gaseous tBuCOOH, name: pivalic acid by G0W0@ωB97X-D3(BJ)//ωB97X-D3(BJ) -> binding energy of occupied level 1, counted from the highest, with levels of like energy grouped 10.6 eV, binding energy of occupied level 2, counted from the highest, with levels of like energy grouped 12.0 eV, binding energy of occupied level 3, counted from the highest, with levels of like energy grouped 12.2 eV, binding energy of occupied level 4, counted from the highest, with levels of like energy grouped 13.0 eV, binding energy of occupied level 5, counted from the highest, with levels of like energy grouped 13.4 eV, binding energy of occupied level 6, counted from the highest, with levels of like energy grouped 13.9 eV
interstitial O at the coincidence interface of C54 TiSi2(001) with two sheets of graphene, 1 solute per 0.59 nm², 1:4 surface-cell match, 0.1° rotation, graphene strained -2.8% and -3.4%, a < b < c setting by RPBE+D4 (remark: the same calculation in r2SCAN missed its lab check; an idealized interface, with no sites tried inside the graphene; on the faces it's nearly two separate defects; the fracture surfaces are metastable) -> Rice-Wang strengthening energy per solute atom (positive = strengthening, negative = embrittling), solute remaining on the TiSi2 surface -0.81 eV
β-silicon nitride (P6_3/m), nearest-neighbor Mg_{Si}–Ti_{Si} pair, charge -1, spin 1/2, about C1 symmetry, nucleus: Mg with 4 N at 1.93 to 2.02 Å, part of the defect, 2.02 Å from the atom with the most spin by DFT-HSE06 (remark: the isotropic part lacks core polarization) -> smallest-magnitude principal value of the ²⁵Mg hyperfine tensor 2.41 MHz, intermediate-magnitude principal value of the ²⁵Mg hyperfine tensor 2.86 MHz, ²⁵Mg principal hyperfine coupling constant of largest magnitude 2.97 MHz
hydroxyl-covered hexagonal La2O3(0001) bearing 10.0 OH groups per square nanometer, O atom (in C3H7AlO; bonded to C and Al) of the adsorbed product of the step O-H* + O-AlMe(OiPr)* → (O)2Al(OiPr)* + CH4 (earlier: AlMe2(OiPr) monomer binds at O-H and loses Me as CH4), adsorption density 0.83 nm⁻² by r2SCAN ΔSCF on r2SCAN+rVV10 geometries (remark: its lab check passed, but had no case like this; one of several forms of this termination; the surface is metastable, as it has a lower form; the product may have lower forms; a little less sure, as it converged slowly) -> BE(O 1s) relative to E_vac of the surface prior to adsorption (single-line experimental calibration) 534.98 eV
bare Ru(0001), band of the antisymmetric C-H stretch of CH3 bonded to Si (2 modes per cell) at the reacting site after the step SiHMe3 → SiMe3* + H*, 1.0 nm² cell by rev-vdW-DF2 (remark: not checked against measurements; the product may have lower forms) -> IR band intensity per simulation cell (electric field along the surface normal) 2.4 km/mol
amorphous In-Ga mixed oxide with a molar In-to-Ga ratio of 3:1, In atom (neighbours O at 2.09, 2.14, 2.21, 2.24 and 2.28 Å; H at 1.84 Å; nearest metal Ga at 3.09 Å; 1.84 Å from the defect) at an O vacancy holding two H (charge 0; as two H on metals; the missing O was bonded to 3 In and 1 Ga; nearest metals In at 2.1 Å, Ga at 2.2 Å, In at 2.3 Å, In at 2.4 Å and In at 3.3 Å) by HSE06 on r2SCAN geometries (remark: such values missed their lab check, which had only other elements; a learned potential made the glass) -> ¹¹⁵In quadrupole coupling C_Q (eQV_zz/h) -145 MHz, electric-field-gradient (EFG) asymmetry η 0.36
ordered ZnSe0.25S0.75 (P-43m), N_{S}, ordered phase of the alloy by HSE06 + a hydrogenic model with r2SCAN's band mass (remark: not converged with the cell's size; the host's gap may be too narrow; not checked against measurements) -> acceptor level (0/-) above Ev 0.15 eV, acceptor level (0/-) below Ec 2.88 eV
P_Si substitutional defect at the (101) twin boundary in C54-type TiSi2, Γ = 1/0.80 atoms/nm², orthorhombic axes labelled so that a < b < c by DFT-PBEsol (remark: not checked against measurements) -> segregation energy at the most stable site, relative to a substitutional site in bulk TiSi2 (negative = favorable segregation) 0.08 eV
α-quartz silica, Cd_{Si}, charge -1, spin 1/2, about C1 symmetry, nucleus: Cd with 4 O at 2.03 to 2.40 Å, part of the defect, 2.4 Å from the atom with the most spin by r2SCAN on HSE06 geometries -> Voronoi atomic spin population ρ 0.000 electrons
reaction HfCp2Cl2(g) + 15/8 SiH3Cl(g) → HfSi(s) + 13/8 CpH(g) + 7/8 SiCl2(g) + 15/16 C2H4(g) + 17/8 HCl(g) by r2SCAN+rVV10//rev-vdW-DF2 (remark: this method missed its lab check, putting depositions too far uphill) -> reaction energy (electronic) 5.24 eV, free energy of reaction, ΔGr, at 200 °C and a partial pressure of 1 bar for each gas 3.33 eV, free energy of reaction, ΔGr, at 300 °C and a partial pressure of 1 bar for each gas 2.93 eV, free energy of reaction, ΔGr, at 400 °C and a partial pressure of 1 bar for each gas 2.53 eV
the reaction Ir(hfac)(CO)2(g) + chd(g) → Ir(s) + 7/6 C6H6(g) + 2 CF3CHO(g) + 2 CO(g), chd: 1,3-cyclohexadiene, hfac: hexafluoroacetylacetonate by r2SCAN+rVV10//rev-vdW-DF2 (remark: this method missed its lab check, putting depositions too far uphill) -> reaction energy (electronic) 2.05 eV, free energy of reaction, ΔGr, at 200 °C and a partial pressure of 1 bar for each gas -0.68 eV, free energy of reaction, ΔGr, at 300 °C and a partial pressure of 1 bar for each gas -1.19 eV, free energy of reaction, ΔGr, at 400 °C and a partial pressure of 1 bar for each gas -1.70 eV
gas-phase oxidative addition Rh(hfac)(CO)2 + CH3OH -> RhH(CH3O)(hfac)(CO)2 (hfac = hexafluoroacetylacetonate), hfac: hexafluoroacetylacetonate by transition-state theory with Eckart tunneling on r2SCAN-D4//ωB97X-D3(BJ) (remark: the same calculation in ωB97M-V missed its lab check on rates; may be far slower at low pressure) -> base-10 logarithm of the limiting high-pressure rate constant k∞ in cm³ molecule⁻¹ s⁻¹ at 100 °C -34.0, base-10 logarithm of the limiting high-pressure rate constant k∞ in cm³ molecule⁻¹ s⁻¹ at 200 °C -29.9, base-10 logarithm of the limiting high-pressure rate constant k∞ in cm³ molecule⁻¹ s⁻¹ at 300 °C -27.2, base-10 logarithm of the limiting high-pressure rate constant k∞ in cm³ molecule⁻¹ s⁻¹ at 400 °C -25.2